DFT results

According to ωB97M-V//ωB97X-D3(BJ), the gas-phase dissociation La(OH)(OiPr)2⁻ → La(OiPr)2 + OH⁻ (remark: not checked against measurements) has an E_diss at 0 K of 3.82 eV. According to HSE06, a single H substituting for one O in amorphous Sn–Zn oxide of composition Sn:Zn = 2:1 (mean over sites) (remark: a learned potential made the glass; not checked against measurements) has a reaction energy per H for filling the vacancy from H2 gas (negative = favorable), charge state 0 when empty and +1 when filled, Fermi level at the CBM of -0.69 eV and a reaction energy per H for filling the vacancy from H2 gas (negative = favorable), charge state +2 when empty and +1 when filled, Fermi level at the CBM of -0.38 eV. According to r2SCAN, interstitial Mg in a-C:H (36 at.% H) (charge 0, mean over cells) (remark: the glass is a bond-switching model) has a Mg Bader charge, initial configuration of migration of 1.64 e, a M_tot (initial state of migration) of 0.0 Bohr magnetons, a Mg nearest-neighbor distance before migration of 1.93 Å and a glass strain energy at the initial minimum of the migration path of 2.21 eV. According to r²SCAN+rVV10//rev-vdW-DF2, the reaction AlH2(EtCp)* → AlH2* + (EtCp)* on Al/Ru-terminated RuAl(110) (remark: the same calculation in rev-vdW-DF2 missed its lab check; an adsorbate's ring lies on the surface, and has nearly left its metal; close to its periodic image, so may depend on the cell's size; the barrier may be too low, as DFT didn't follow the whole path; the slab's lower magnetic state isn't used) has an activation energy (Ea) relative to the adsorbed reactant state of 1.16 eV. At the r²SCAN on r²SCAN+rVV10 geometries level, an I atom (in I3Ti; bonded to Ti) of reacted TiI4 (split into I3Ti (on Ir and O) and I (on Ir)) on Ir(111) with a quarter monolayer of O adsorbed at fcc hollows in a (2×2) pattern (coverage 0.98 per nm²) (remark: other products may be lower) shows a ground-state q_Bader(I) of -0.49 e, an atoms-in-molecules (AIM) charge on I with the core vacancy present and its charge counted of 0.04 e and a Bader electron gain ΔN of the adsorbate in response to core ionization (overestimates the transferred charge) of 0.82. At the harmonic transition-state theory on r²SCAN+rVV10//rev-vdW-DF2 level, Rh(acac)(CO)2* → Rh(acac)(CO)* + CO* on Rh(111) with 11.4 Al per nm² preadsorbed (1.57 nm² cell, acac: acetylacetonate) (remark: the same calculation in rev-vdW-DF2 missed its lab check on clean surfaces' barriers; the layer has a lower arrangement that the search missed; the surface itself rearranges; the search may have missed a lower arrangement of the layer; the slab's lower magnetic state isn't used; may be too fast, as any rise to the separated fragments isn't counted) shows a log₁₀ of the surface reaction probability per collision from the gas phase at 300 °C of 0.0. At the r2SCAN level, an O atom (bonded to 3 In and 1 Zn; 2.90 Å from the defect) at interstitial H (charge -1; as H on metal; nearest metals In at 1.9 Å, In at 2.0 Å, In at 2.2 Å, In at 3.0 Å and Zn at 3.3 Å) in a-In-Zn-O (cation ratio In:Zn = 2:1) (remark: such values missed their lab check; a learned potential made the glass; usually not the lowest form at this charge; includes a lasting rearrangement of the glass) shows a ¹⁷O QCC (C_Q) of 0.84 MHz and an EFG asymmetry parameter η of 0.56. At the r2SCAN level, Fe diffusing interstitially in NbSi2 in P6_222, hexagonal (remark: not checked against measurements) shows a migration barrier Em (∥ [001]) of 2.13 eV, a migration barrier in all three dimensions of 2.26 eV and a solution energy at the highest saddle point, relative to bulk Fe of 3.94 eV.